According to r²SCAN+rVV10//rev-vdW-DF2, the reaction IrF2* + H* → IrF* + HF* on Ir(211) precovered with 3.7 N per nm² (lateral cell area: 1.09 nm²) (remark: the same calculation in rev-vdW-DF2 missed its lab check on clean surfaces' barriers; an adsorbed state may be short-lived) has an activation barrier from the separately adsorbed reactants of 0.40 eV.
According to optB88-vdW//rev-vdW-DF2, the reaction MoCp(CO)2(NO)* + H* → Mo(CO)2(NO)* + CpH* on Mo(110) (remark: the same calculation in rev-vdW-DF2 missed its lab check; only an estimate, as no saddle converged) has an activation barrier from the separately adsorbed reactants of 3.50 eV.
At the RPBE//rev-vdW-DF2 level, AlH₃F(a) + RuOF₃(a) → RuHOF₃(a) + AlH₂F(a) on a Ru(0001) surface (remark: the path may rise further; only an estimate, as no saddle converged) shows an activation barrier from the separately adsorbed reactants of 1.19 eV.
At the r²SCAN+rVV10//rev-vdW-DF2 level, the CH(a) + O(a) → OH(a) + C(a) step at the rhodium (211) surface (remark: the same calculation in rev-vdW-DF2 missed its lab check; the slab's lower magnetic state isn't used) shows an activation barrier from the separately adsorbed reactants of 1.02 eV.